crystal, symmetry, system, theory, remark, result
a single Cr adatom on Ta(110), -, -, r2SCAN+rVV10, -, distance to the nearest Ta atom (at the easiest hop's saddle) 2.65 Å; height above the clean surface's outermost atom (at the easiest hop's saddle) 2.15 Å; Bader charge (at the easiest hop's saddle) 0.09 e; magnitude of its Hirshfeld spin moment (at the easiest hop's saddle) 4.22 μB
splitting of OCHCC(O)O* into co-products CC(O)O* and HCO* on the (100) face of iridium, -, -, optB88-vdW//rev-vdW-DF2, not checked against measurements, reaction energy (each species adsorbed separately) 0.24 eV
wurtzite aluminium nitride, -, "hafnium–beryllium complex (Hf_Al–Be_Al), charge -1, spin 1/2, about C1 symmetry, nucleus: Al with 4 N at 1.87 to 1.90 Å, 5.36 Å from the atom with the most spin", HSE, the isotropic part lacks core polarization, principal ²⁷Al hyperfine value (smallest in size) 17.2 MHz; principal ²⁷Al hyperfine value (middle in size) 17.3 MHz; principal ²⁷Al hyperfine value (largest in size) 20.0 MHz
"second reaction intermediate of Si–N bond cleavage by H2O, assisted by NH3, in the Si(NH2)(OH)2-NH2 cluster model of silicon nitride in water", -, "3 further explicit waters, etchant at 1 mol/L, associative path; at this point: adduct", ωB97M-V/SMD//B3LYP-D4, -, Si-N Wiberg bond order (bond to the leaving group) 0.39; intrinsic atomic orbital charge on the central Si 1.81 e; intrinsic atomic orbital charge on the leaving N -0.76 e
added nitrogen atom in amorphous Mo2C, -, "averaged over structural models, ZPE neglected", r²SCAN, "not checked against measurements; a most stable site has a host atom moved to another place, and a lower one may have been missed; a cell of the glass isn't fully settled; a learned potential made the glass", "solution energy at the most stable site (per atom, from N2 gas) -1.21 eV"
wurtzite ZnO(10-10) fluorinated to 11.9 F/nm², -, "N atom (bonded to 2 C and Si, and to Zn of the surface) of intact adsorbed SiMe2(NMe2)2, at a coverage of 0.75/nm²", r2SCAN ΔSCF on r2SCAN+rVV10 geometries, "its lab check passed, but had no case like this; the surface is metastable, as it has a lower form; a bond of the surface opens", "core-level N 1s binding energy (from the vacuum level of the adsorbate-free surface, calibrated to one measured line) 405.61 eV"
wurtzite GaN, P63mc, "Tc on Ga's site, charge +2, spin 1, about C3v symmetry, nucleus: Ga with 4 N at 1.94 to 1.95 Å, 5.24 Å from the atom with the most spin", PBEsol on HSE06 geometries, the isotropic part lacks core polarization, isotropic ⁶⁹Ga hyperfine coupling a -1.35 MHz; axial ⁶⁹Ga hyperfine coupling b (A∥ = a + 2b) 0.15 MHz
cubic zirconium(IV) carbide, #225, "In impurity, Δμi ≤ 0 and vacancy E_f ≥ 0 as the only bounds on the rich limits, no limits from other compounds", r²SCAN, not checked against measurements, "equilibrium activation energy of diffusion as an interstitial, from its most stable site (Zr-rich) 6.92 eV; equilibrium activation energy of diffusion as an interstitial, from its most stable site (C-rich) 7.68 eV"
hexagonal tantalum(III) nitride, #187, "(10-10) cleavage through a layer of substitutional V on Ta sites, WC prototype, V coverage 2.95 nm⁻², i.e. 1 V per 4 primitive in-plane cells, charge-neutral supercell, cut through an interplanar gap of 1.70 Å, one face N-terminated and the other Ta-terminated", r2SCAN+rVV10 on r2SCAN geometries, "not checked against measurements; r2SCAN probably overstates the clean faces' magnetism; the clean faces are a reconstruction, which may need heat to form", "change in the relaxed work of separation per V atom (its segregation energy from the crystal to the new surface, negative if it embrittles) 0.23 eV; relative change in the relaxed work of separation (from the pure crystal's) 2.2 %; relaxed work of separation (both faces together) 5.04 J/m²"
initially clean Ge(100)-p(2×2) with buckled dimers after adsorption of 7.8 Cl atoms per nm², -, 1.28 nm² slab cell, r2SCAN+rVV10, "a rebuilt layer, which a real surface needn't reach; from a provisional projection", mean ICOHP of the intact back bonds to Ge before the modification (surface Ge bonded to 1 Cl of the added atoms) -4.90 eV; mean ICOHP of the intact back bonds to Ge after the modification (surface Ge bonded to 1 Cl of the added atoms) -4.95 eV
bare α-Al2O3(0001), -, "reaction Ta(NtBu)(NEt2)3 → Ta(NtBu)(NEt2)2* + NEt2* (dissociative adsorption), A_cell = 1.37 nm²", r2SCAN+rVV10, -, zero-point correction to the activation barrier (from the adsorbed state) -0.02 eV; zero-point correction to the transition-state energy (relative to the separated reactants) -0.01 eV; zero-point correction to the adsorption energy before reaction 0.01 eV; zero-point correction to the reaction energy (from the separated reactants to the product) -0.02 eV
gaseous Ru(PMe3), -, name: (trimethylphosphine)ruthenium, binary-encounter-Bethe (BEB) theory on G0W0 levels//ωB97X-D3(BJ), not checked against measurements, peak total electron-impact ionization cross section 23.8 Å²; electron energy at the peak of the ionization cross section 64 eV
H substituting for one Mo atom at a depth of 1.4 Å in Mo(100), -, "H in a side position in the vacancy, including vacancy formation", RPBE on rescaled rev-vdW-DF2 geometries, "the same calculation in rev-vdW-DF2 missed its lab check on pure metals; metastable, as a structure with a displaced host atom lies over 1 eV lower", "substitution energy (H taken from gaseous ½ H2, Mo returned to solid Mo) 1.37 eV; segregation energy (from the like site 4.6 Å deep, negative if this site is favored) -1.55 eV"
clean Si(100)-p(2×2) with buckled dimers, -, "C atom (bonded to 3 H and C; one of 2 alike) of intact adsorbed acetylacetone (enol), at a coverage of 0.85/nm²", PBEsol ΔSCF on r2SCAN+rVV10 geometries, "not checked against measurements; at best metastable, as a reacted form is lower", "core-level C 1s binding-energy shift (relative to C bonded to 3 H and C in gaseous Hacac, a mean over 2 such atoms) -1.37 eV"
Ru adatom at a close-packed Au(100) step, -, -, transition-state theory on PBEsol with r2SCAN+rVV10's prefactor, "the same calculation in r2SCAN+rVV10 missed its lab check on barriers; the adatom is metastable, as it's lower once it enters or rearranges the surface", rate per path of hopping on the terrace (25 °C) 3.3e-10 s⁻¹; rate per path of hopping on the terrace (100 °C) 9.1e-06 s⁻¹; rate per path of hopping on the terrace (250 °C) 1.0 s⁻¹; rate per path of hopping on the terrace (400 °C) 670 s⁻¹
amorphous InGaZnO_x (In/Ga/Zn molar ratio 4/1/1), -, "O atom (bonded to 1 In, 1 Ga and 1 Zn; 3.70 Å from the defect) at an O vacancy (charge +2; the missing O was bonded to 2 In and 1 Zn; nearest metals Zn at 1.9 Å, In at 1.9 Å, In at 2.3 Å, In at 3.1 Å and In at 3.2 Å)", r²SCAN, such values missed their lab check; a learned potential made the glass, quadrupole coupling C_Q of ¹⁷O -3.62 MHz; field-gradient asymmetry η 0.68
monoclinic hafnium dioxide, -, "hydrogen–yttrium complex (H_i–Y_Hf), charge -1, spin 1/2, about C1 symmetry, nucleus: H with 1 O at 0.98 Å, 1 Hf at 2.33 Å and 1 Y at 2.73 Å, part of the defect, 2.33 Å from the atom with the most spin", HSE, this charge is never the stable one, principal ¹H hyperfine value (smallest in size) 5.58 MHz; principal ¹H hyperfine value (middle in size) 6.72 MHz; principal ¹H hyperfine value (largest in size) 12.6 MHz
O interstitial near the amorphous HfO2/amorphous Al2O3 interface, -, "d = 1.5 Å from interface 1 into a-Al2O3, bonding: 2 O (q = +2), 2 Al + 1 Hf (q = -2)", TASK, one site in one model; not converged with the cell's size; the same calculation in HSE06 missed its lab check, effective correlation energy U (charge 0) 2.41 eV; effective correlation energy U (charge -1) -1.06 eV
ordered Hf0.5Zr0.5O2, #7, "substitutional rhodium impurity at the hafnium site, polar orthorhombic phase, Hf and Zr in alternate (001) planes, charge 0, spin 1/2, about C1 symmetry, nucleus: O with 1 Rh at 1.98 Å, 1 Zr at 2.21 Å and 1 Hf at 2.22 Å, 1.98 Å from the atom with the most spin", HSE, -, principal ¹⁷O hyperfine value (smallest in size) 6.75 MHz; principal ¹⁷O hyperfine value (middle in size) 10.2 MHz; principal ¹⁷O hyperfine value (largest in size) -44.0 MHz; core-polarization part of the isotropic ¹⁷O hyperfine coupling 13.1 MHz
bare InP(110) surface with no adsorbates, -, "band of the umbrella of CH3 bonded to Si (3 modes per cell) at the reacting site after the step SiMe3(NMe2) → SiMe3* + NMe2*, 1.5 nm² per periodic cell", GGA-PBEsol, not checked against measurements; the product may have lower forms, "infrared intensity (per cell, field normal to the surface) 8.0 km/mol"
α-cristobalite SiO2(101) surface with 4.9 single silanol groups per nm², -, "band of the Si-O stretch of O bonded to Hf and Si (mixed with the Hf-O stretch of O bonded to Hf and Si; one mode per cell) at the reacting site before the step O-HfI3* + H2O → O-HfI2(OH)* + HI (earlier: HfI4 binds at O-H and loses I as HI), 1.6 nm² per periodic cell", rev-vdW-DF2, not checked against measurements, "infrared intensity (per cell, field normal to the surface) 380 km/mol"
amorphous InGaZnO_x (In/Ga/Zn molar ratio 5/1/6), -, "O atom (bonded to 4 Zn; 3.10 Å from the defect) at an O vacancy holding one H (charge +1; as H on metal; the missing O was bonded to 1 In and 2 Zn; nearest metals Zn at 1.9 Å, Zn at 2.0 Å, In at 2.3 Å, Zn at 2.8 Å and Zn at 3.1 Å)", r²SCAN, "not checked against measurements; a learned potential made the glass; includes a lasting rearrangement of the glass; without the cell's charged background, about 0.2 eV higher per unit of positive charge; with the core hole its sign may differ", initial-state O 1s binding-energy shift (relative to its element's mean in the defect-free film) 0.23 eV; initial-state O 1s binding-energy shift (relative to the same atom without the defect) 0.16 eV
S-substituted two-Si-backed N dangling bond in the interface region of Si3N4 on Si(001), -, 0.4 angstroms inside the Si3N4 (amorphous) from interface 1, HISS, one site in one model; the defect moves or rebonds away from this site; its depth differs with its charge; not checked against measurements, passivation reaction energy (negative if exothermic) exchanging atoms with orthorhombic S8 and N2 molecules (Fermi level at mid-gap of Si) 0.75 eV
the reaction 3/2 Ti(N(CH3)2)2Cl2(g) + 5 Al(C2H5)3(g) → TiAl(s) + 3 Al(N(CH3)2)(C2H5)2(g) + Al(C2H5)2Cl(g) + 1/2 TiCl4(g) + 7/2 C2H4(g) + 7/2 C2H6(g), -, -, ωB97M(2) with measured sublimation enthalpies and rev-vdW-DF2's formation energy of the solid, the same calculation in ωB97M-V missed its lab check, reaction enthalpy at 298 K 0.17 eV
4H-carborundum, -, "silicon–magnesium complex (Si_C–Mg_Si), 4H polytype, charge -1, C3v symmetry, local vibrational mode: the 4th highest of 4, mostly of atoms other than the defect's Mg, in a phonon gap", r²SCAN, -, "share of the mode's kinetic energy (on a C 2.03 Å from the defect's Mg, the highest in share of 3 such) 0.21; share of the mode's kinetic energy (on a C 2.03 Å from the defect's Mg, the 2nd highest in share of 3 such) 0.18; share of the mode's kinetic energy (on a C 2.03 Å from the defect's Mg, the 3rd highest in share of 3 such) 0.15; share of the mode's kinetic energy (on a C 2.40 Å from the defect's Mg) 0.13; share of the mode's kinetic energy (on a Si 2.63 Å from the defect's Mg) 0.04; share of the mode's kinetic energy (on a Si 2.62 Å from the defect's Mg, the higher in share of 2 such) 0.04"
elementary step RuCl2(CO)3* → RuCl2(CO)2* + CO* on RuAl(110) with mixed Al/Ru termination, -, -, RPBE//rev-vdW-DF2, this method puts whole depositions too far uphill, reaction energy (each species adsorbed separately) -0.75 eV
reaction Ni(iPr-amd)* → Ni* + iPr-amd* on Al-terminated NiAl(100), -, "iPr-amd: N,N'-diisopropylacetamidinate", optB88-vdW//rev-vdW-DF2, the same calculation in rev-vdW-DF2 missed its lab check; no saddle was found on the path, energy of the proposed path's top above the adsorbed reactant 0.72 eV
"gallium zinc oxide (amorphous, 5 Ga per 1 Zn)", -, "O atom (neighbours Ga at 1.85 Å (which has 4 O), Ga at 1.93 Å (5 O), Ga at 1.98 Å (5 O)), non-defective cell, melt-quench realization 1, spectrum broadened by 1 eV, photon energies calibrated using the experimental ZnO peak", LAK with a full core hole on r2SCAN geometries, not checked against measurements; a learned potential made the glass, peak cross-section of the O K-edge absorption (1st of 5 peaks) 1.08 Mb; peak cross-section of the O K-edge absorption (2nd of 5 peaks) 0.93 Mb; peak cross-section of the O K-edge absorption (3rd of 5 peaks) 0.52 Mb; peak cross-section of the O K-edge absorption (4th of 5 peaks) 0.49 Mb; peak cross-section of the O K-edge absorption (5th of 5 peaks) 0.47 Mb
ZrSi2, Cmcm, Be on Zr's site, optB86b-vdW on r2SCAN geometries, not checked against measurements, solution energy (against bulk Be and bulk Zr) 4.16 eV
gas-phase dissociative ionization e⁻ + BMe2(OPh) → BMe(OPh) + CH3⁺ + 2 e⁻, -, -, PBE0-D3(BJ)//ωB97X-D3(BJ), not checked against measurements, thermochemical threshold energy at 0 K 14.30 eV
β-gallia, #12, "vacancy–fluorine complex (V_Ga–F_O), Ga site with 4 O neighbours at a mean 1.84 Å and O site with 3 Ga neighbours at a mean 1.91 Å, magnetic moment 3 μ_B at q = +1 and 2 μ_B at q = 0, metastable configuration at q = +1", DD-r2SCAN + one-dimensional multiphonon theory with HSE06 coupling, "the host also self-traps holes; from an extrapolated curve; such values missed their lab check badly, and real capture can be far faster", direct multiphonon capture cross-section at 300 K (hole capture at charge 0) 1.1e-14 cm²
monoclinic zirconium oxide, -, "nitrogen–carbon complex (N_O–C_O), charge +3, at a 3-fold site of O, C1 symmetry, atom: the defect's N, with 1 C and 3 Zr as neighbours", r²SCAN, -, "single-atom (Einstein) wavenumber (stiffest axis, with all other atoms held) 1422 cm-1; single-atom (Einstein) wavenumber (middle axis, with all other atoms held) 378 cm-1; single-atom (Einstein) wavenumber (softest axis, with all other atoms held) 348 cm-1"